Simulation summary

Within r²SCAN, LaZrGe [I4/mmm] is found to have a permittivity at 633 nm (ε1) of 2.7 and a permittivity at 633 nm (ε2) of 17.